crystal  symmetry  case  functional  binding energy of one added F atom [eV]  volume that one added F atom takes up [Å³]  change of the cell's net moment with one F atom added [μB]
Sc₄SiS₃  I4/mmm  F in an interstitial position  r2SCAN  2.48  13.6  0.00